Within r2SCAN, a Ga atom (neighbours O at 1.80, 1.81 and 1.82 Å; nearest metal Zn at 2.96 Å; 1.92 Å from the defect) at an O vacancy (charge +1; the missing O was bonded to 2 In, 1 Ga and 1 Zn; nearest metals Zn at 1.7 Å, Ga at 1.9 Å, In at 2.3 Å, In at 2.7 Å and Zn at 3.8 Å) in low-density a-InGaZnO4 model with ρ = 5.53 g·cm⁻³ (remark: a learned potential made the glass; this form is never the stable one in HSE06) is found to have an integrated s spin density within the atom's PAW sphere of 0.009 electrons, a p contribution to the atom's net spin in its projector augmented-wave (PAW) sphere of 0.030 electrons and a l = 2 spin population in the atom's PAW augmentation sphere of 0.014 electrons.